Within r2SCAN, Sc4O5 [#87] is found to have a real permittivity ε′ at 633 nm of -3.2 and an imaginary dielectric function ε_2(633 nm) of 2.0.

Ni3PdCu [C2/m] was studied in r2SCAN, where its average QTAIM atomic volume of Ni equals 10.9 Å^3, its average QTAIM atomic volume of Pd equals 14.9 Å^3 and its average QTAIM atomic volume of Cu equals 10.9 Å^3.

BaCaRhGa [#160] was studied in r²SCAN+rVV10, where its R at λ = 450 nm equals 50 %, its R at λ = 550 nm equals 49 %, its R at λ = 633 nm equals 54 % and its R at λ = 650 nm equals 53 %.

Hg3MoTe2F6 [#12] was studied in r²SCAN+U+rVV10, where its width of the fully spin-polarized energy window below the VBM equals 1.22 eV and its E_CBM(opposite spin) − E_CBM equals 0.21 eV.

Within r2SCAN, Hf4Fe3Ni [#47] is found to have a Hf 5d projected DOS at the Fermi level (states/eV per Hf atom) of 0.34, a Fe 3d projected DOS at the Fermi level (states/eV per Fe atom) of 0.44 and a Ni 3d projected DOS at the Fermi level (states/eV per Ni atom) of 0.34.

Within r²SCAN+rVV10, Rb3Nd2BiSe6 [#12] is found to have a m_e* of 0.79 m_e.

Within r²SCAN+rVV10, BaGaBi2 [#123] is found to have an average QTAIM atomic volume of Ba of 26.2 Å^3, an average QTAIM atomic volume of Ga of 26.3 Å^3 and an average QTAIM atomic volume of Bi of 36.1 Å^3.

Within r2SCAN, Hf2TaGa2 [#127] is found to have a shear modulus G of 97.1 GPa, a Young's modulus E of 239 GPa, a Poisson's ratio σ of 0.23, a theoretical density of 12.4 g/cc, a B of 147 GPa and a Ranganathan–Ostoja-Starzewski anisotropy index of 0.38.

RbPmSe2 [R-3m] was studied in r²SCAN+rVV10 (remark: 4f levels left out), where its E above hull equals 0.0 meV atom⁻¹ and its theoretical density equals 5.08 g/cc.

Within r²SCAN+rVV10, Ba2Eu2BiSbO [#107] is found to have an occupation n_6s per Bi atom of 1.7, a normalized first moment of the occupied Bi 6s projected density of states about E_F of -10.64 eV, an occupation n_6p per Bi atom of 4.3, a normalized first moment of the occupied Bi 6p projected density of states about E_F of -2.13 eV, an occupation n_5s per Sb atom of 1.6 and a normalized first moment of the occupied Sb 5s projected density of states about E_F of -9.07 eV.

Within r2SCAN, Y3BC3 [P4/mmm] is found to have a R at λ = 450 nm of 29 %, a R at λ = 550 nm of 27 %, a R at λ = 633 nm of 30 % and a R at λ = 650 nm of 30 %.

Within r²SCAN+rVV10, KTl3Pu2Se6 [#12] is found to have a hole eff. mass (6° from c) of 2.0 m_e, a hole effective mass along [010] of 2.5 m_e and a valence-band hole effective mass at an angle of 6° to the reciprocal axis a* of 20 m_e.

Ni6PtB3 [#11] was studied in r2SCAN, where its imaginary part of the interband dielectric function at 0.5 eV equals 84, its imaginary part of the interband dielectric function at 0.75 eV equals 61, its imaginary part of the interband dielectric function at 1 eV equals 43, its imaginary part of the interband dielectric function at 1.25 eV equals 33, its imaginary part of the interband dielectric function at 1.5 eV equals 28 and its imaginary part of the interband dielectric function at 2 eV equals 20.

Y4ZnSeS2 [#10] was studied in r2SCAN, where its average volume per atom equals 22.8 Å³ per atom.

Na3Tl3CaCl8 [#166] was studied in r²SCAN with spin–orbit coupling, where its VB spin splitting equals 0.00 meV, its coefficient α of the SOC-induced valence-band spin splitting equals 0.00 eV Å, its conduction-band spin splitting Δ_c equals 0.00 meV and its spin-splitting coefficient α_CB equals 0.00 eV Å.

Within r2SCAN, Sc4IrZn2Al [#166] is found to have a density of states at the Fermi level of 0.53 per eV per atom.

Within r2SCAN, VCoAl5 [#123] is found to have a resistivity–mean free path product along the worst axis of 25.2 ×10⁻¹⁶ Ω m².

K2ZrWN4 [#82] was studied in r2SCAN, where its E above hull equals 0.0 meV atom⁻¹, its cohesive energy (E_coh) equals 5.30 eV per atom, its theoretical density equals 4.56 g/cc and its formation energy with SOC equals -0.980 eV per atom.

Na2MnV2S6 [#12] was studied in r2SCAN, where its average volume per atom equals 19.2 Å³ per atom.

Sr3CaIrO6 [#167] was studied in r2SCAN, where its magnetic moment on the iridium atom equals 0.47 Bohr magnetons.

Within r²SCAN+rVV10, NaRuOBr4 [#12] is found to have an average volume per atom of 23.5 Å³ per atom.

Within r2SCAN, Ga11O15N [#1] is found to have a density of states effective mass for electrons of 0.26 m_e, a N_C (300 K) of 3.3e+18 cm⁻³, a ΔE to next CB of 2.55 eV, an effective mass (holes) of 3.3 m_e, a m*_DOS,h of 6.4 m_e and an effective valence band density of states (300 K) of 4.1e+20 cm⁻³.

Mg2Pd4GaSn [#166] was studied in r2SCAN, where its Pd 4d projected DOS at the Fermi level (states/eV per Pd atom) equals 0.19, its Ga 4s projected DOS at the Fermi level (states/eV per Ga atom) equals 0.069, its Ga 4p projected DOS at the Fermi level (states/eV per Ga atom) equals 0.43, its Sn 5s projected DOS at the Fermi level (states/eV per Sn atom) equals 0.065 and its Sn 5p projected DOS at the Fermi level (states/eV per Sn atom) equals 0.48.

RhIrCuGa [#216] was studied in r2SCAN, where its average Bader charge of Rh equals -0.33 e, its average Bader charge of Ir equals -0.74 e, its average Bader charge of Cu equals 0.31 e and its average Bader charge of Ga equals 0.76 e.